Simulation summary

Compound & System & Theory & E_surf [J/m^2] \\
\hline
tetragonal tungsten bronze Ba3Ta5O15 & (1 0 1) facet & r2SCAN & 1.05 \\